Simulation summary

CaHg₂Te₃ (Cc) by r2SCAN+rVV10 -> calculated band-gap energy 0.55 eV
Er2(CN2)NBr (Cmmm) by HSE06 (remark: 4f levels left out) -> calculated band-gap energy 2.89 eV
Y₂B₄C (Immm) by r2SCAN -> calculated band-gap energy 0.00 eV
CuMnInSe₃ (Cm) by HSE06 -> calculated band-gap energy 1.32 eV